DFT results

B1WC predicts that Al5GaN5P in R3 (remark: doubtful: it includes the strain energy of another functional's geometry) has an enthalpy of mixing ΔH_mix from the R3 end members Al6N5P and Ga6N5P of -9.148 meV/atom.